DFT results

According to r2SCAN, a BaMn2Ge2(103) slab (I4/mmm, no. 139) has a surface energy of 0.78 J/m².
At the r2SCAN level, the (331) surface of Y6Al2CH (Fm-3m) shows a surface energy of 1.13 J/m².
At the r2SCAN+rVV10 level, a ReSeS(001) slab (P-1, no. 2) shows a surface energy of 0.18 J/m².
According to r2SCAN, a Mo4RuSi3(111) slab (I4/mcm, no. 140) has a surface energy of 2.37 J/m².
According to r2SCAN+rVV10, a Ba4O3(01-18) slab (R-3m, no. 166) has a surface energy of 0.43 J/m².
According to r2SCAN+rVV10, a PbGa2Te4(321) slab (I422, no. 97) has a surface energy of 0.36 J/m².
At the r2SCAN level, a BeSc2S4(100) slab (Fd-3m, no. 227) (remark: may be polar) shows a surface energy of 0.80 J/m².
At the r2SCAN+rVV10 level, a Ba4PdSb2(301) slab (I-42d, no. 122) shows a surface energy of 0.65 J/m².
According to r2SCAN, a Zr2OsPtSb2(101) slab (P21/m, no. 11) has a surface energy of 0.97 J/m².
At the r2SCAN level, a ScAlN2(010) slab (Pna21, no. 33) shows a surface energy of 1.90 J/m².
According to r2SCAN, a KSbP2S6(101) slab (P1, no. 1) has a surface energy of 0.06 J/m².
According to r2SCAN+rVV10, an YPdGeSi(001) slab (Cmcm, no. 63) has a surface energy of 1.33 J/m².
According to r2SCAN, a SiTe2O8(31-1) slab (C2, no. 5) (remark: may be polar) has a surface energy of 1.44 J/m².
According to r2SCAN, a ThNi2Si2(102) slab (I4/mmm, no. 139) (spin polarization neglected) has a surface energy of 1.70 J/m².
At the r2SCAN+rVV10 level, a K5InSe4(320) slab (P21/c, no. 14) shows a surface energy of 0.31 J/m².
At the r2SCAN level, a KAgTa2Si4O14(001) slab (Cmm2, no. 35) (remark: may be polar) shows a surface energy of 0.69 J/m².
At the r2SCAN level, a TiCoB4(211) slab (Pbam, no. 55) (spin polarization neglected) shows a surface energy of 2.06 J/m².
At the r2SCAN+rVV10 level, the (001) surface of VO2F (Pmmn) shows a surface energy of 0.14 J/m².
According to PBEsol, a Ni2Be3Si(01-12) slab (P-3m1, no. 164) (spin polarization neglected) has a surface energy of 1.89 J/m².
At the r2SCAN level, a Pt3Ga2(0001) slab (R-3m, no. 166) shows a surface energy of 0.95 J/m².
According to r2SCAN+rVV10, a CaPb4Se5(112) slab (P4/nmm, no. 129) has a surface energy of 0.42 J/m².
At the r2SCAN level, the (10-10) surface of PrZn3P3 (P63/mmc) shows a surface energy of 0.68 J/m².
According to r2SCAN, a Ga4GeO4(121) slab (I-4, no. 82) has a surface energy of 0.68 J/m².
According to r2SCAN, a Ni8Pt(100) slab (I4/mmm, no. 139) has a surface energy of 2.36 J/m².
According to r2SCAN, a BeSiO3(01-12) slab (R-3c, no. 167) has a surface energy of 1.01 J/m².
According to r2SCAN, a Hf5Si3B(10-10) slab (P63/mcm, no. 193) has a surface energy of 1.93 J/m².
According to r2SCAN, a Ba2CrOsO6(100) slab (Fm-3m, no. 225) (remark: may be polar) has a surface energy of 1.32 J/m².
According to r2SCAN, an AgNbO3(02-21) slab (R3c, no. 161) has a surface energy of 0.87 J/m².
According to r2SCAN, the (11-2) surface of La2Be2O5 (C2/c) (remark: may be polar) has a surface energy of 1.23 J/m².
At the r2SCAN+rVV10 level, a BiPtSe(110) slab (P213, no. 198) shows a surface energy of 0.82 J/m².
According to r2SCAN, a Ca2Cu9Zn8(0001) slab (R-3m, no. 166) has a surface energy of 1.26 J/m².
At the PBEsol level, the (112) surface of TiPt4Zn2Al (P4/mmm) shows a surface energy of 1.51 J/m².